GeSi3O8 (Pmmm) (at 10 GPa) was studied in DFT (PBEsol), where its hole mass (harmonic mean over directions) equals 1.201 m_e. Within DFT-LDA, Ga4Al3N7 (R3m) is found to have a hole mass (harmonic mean over directions) of 0.636 m_e. zinc-blende ZnS (+1.2% biaxial strain in the (001) plane) was studied in DFT (PBE), where its hole mass (harmonic mean over directions) equals 0.361 m_e, its energy relative to the unstrained cell equals 1.379 meV/atom and its mean in-plane stress, positive in tension equals 1.010 GPa. Experiment gives unstrained ZnS (zincblende, F-43m) a hole mass of 0.59 m_e (300 K). Within DFT-LDA, Cd3SiGe2N6 (C2/m) (on the lattice of Zn3SiGe2N6) (remark: doubtful) is found to have a hole mass (harmonic mean over directions) of 0.563 m_e. Within DFT-LDA, rhombohedral Li2TaNbO6 (#146) (-0.8% biaxial strain in the (0001) plane) is found to have a hole mass (harmonic mean over directions) of 2.342 m_e, an energy relative to the unstrained cell of 1.219 meV/atom and a mean in-plane stress, positive in tension of -1.956 GPa. Within GFN1-xTB (tight binding), alpha-Si3N4 (+2.4% biaxial strain in the (11-20) plane) (remark: doubtful) is found to have a hole mass (harmonic mean over directions) of 2.411 m_e. orthorhombic LaHfNO2 (#51) (on the lattice of LaTiNO2) was studied in mBJ, where its hole mass (harmonic mean over directions) equals 0.713 m_e. Within revTPSS, tetragonal Mg5S4Se (#139) is found to have a hole mass (harmonic mean over directions) of 0.483 m_e. rhombohedral Na2TaNbO6 (#148) was studied in DFT (PBEsol) (remark: doubtful), where its hole mass (harmonic mean over directions) equals 3.086 m_e. orthorhombic MgCrO4 (#63) (+2% uniaxial strain along [001], other dimensions held) was studied in DFT (PBEsol), where its hole mass (harmonic mean over directions) equals 2.091 m_e, its energy relative to the unstrained cell equals 1.052 meV/atom and its uniaxial stress, positive in tension equals 1.821 GPa. orthorhombic BaPbZr2O6 (#25) (+2.25% shear strain between [001] and [100]) was studied in DFT (PBE) (remark: doubtful), where its hole mass (harmonic mean over directions) equals 1.757 m_e. orthorhombic HfTiN2Cl2 (#25) was studied in DFT-LDA (remark: doubtful), where its hole mass (harmonic mean over directions) equals 0.396 m_e. Within DFT (PBE), monoclinic In4Ga4P5As3 (#8) (+0.8% uniaxial strain along [010]) (remark: doubtful: the gap is so narrow that the bands may be inverted) is found to have a hole mass (harmonic mean over directions) of 0.063 m_e. Within DFT (PBEsol), ZnCO3 (R-3c) (on the lattice of CdCO3) (remark: doubtful) is found to have a hole mass (harmonic mean over directions) of 2.293 m_e. Within WC, monoclinic Pb3Zr2HfO9 (#6) is found to have a hole mass (harmonic mean over directions) of 0.551 m_e. Within optB88-vdW, GaAlAsP (Pm) is found to have a hole mass (harmonic mean over directions) of 0.225 m_e. Within DFT (PBE), cubic HgPb2TeO6 (#225) (remark: doubtful: the gap is so narrow that the bands may be inverted) is found to have a hole mass (harmonic mean over directions) of 0.534 m_e. Within RPBE, orthorhombic Pb2In2O5 (#46) is found to have a hole mass (harmonic mean over directions) of 1.276 m_e. trigonal GaAlN2 (#156) was studied in DFT (PBE), where its hole mass (harmonic mean over directions) equals 0.707 m_e. orthorhombic Ba3ZrSn2O9 (#65) (-1.5% biaxial strain in the (001) plane) was studied in DFT (PBE) (remark: doubtful), where its hole mass (harmonic mean over directions) equals 1.106 m_e and its energy relative to the unstrained cell equals 6.756 meV/atom. orthorhombic Cd2SnO4 (#55) was studied in DFT (PBEsol) (remark: doubtful), where its hole mass (harmonic mean over directions) equals 2.507 m_e. Within GFN1-xTB (tight binding), a two-dimensional structure of WMoSe4 (-0.5% biaxial strain in its plane) is found to have a hole mass (harmonic mean over directions) of 0.966 m_e, an energy relative to the unstrained cell of 0.525 meV/atom and a mean in-plane stress, positive in tension of -0.540 N/m. Cd5MgS5Se (P3m1) (at 0.5 GPa) was studied in r²SCAN+rVV10, where its hole mass (harmonic mean over directions) equals 0.489 m_e. tetragonal Mg2ZnO3 (#139) was studied in DFT (PBEsol), where its hole mass (harmonic mean over directions) equals 0.833 m_e.